First-principles data

bare (10-10) surface of GaN, ordered monolayer of the amine C18H39N (R-NH2 → RNH2*, R = octadecyl), 4.06 molecules/nm², 2 per cell by rev-vdW-DF2 (remark: this kind of calculation missed its lab check; such tilts were far too large; protons moved, so the layer isn't quite the equation's product) -> mean tilt angle θ of the tails relative to the surface normal 45 deg